First-principles data

* adsorbed CH2C(O)CHCCCH on Rh(100): RPBE//rev-vdW-DF2 (remark: the same calculation in rev-vdW-DF2 missed its lab check) reaction energy to form it from the gases CH$_4$, H$_2$O and H$_2$ 8.37 eV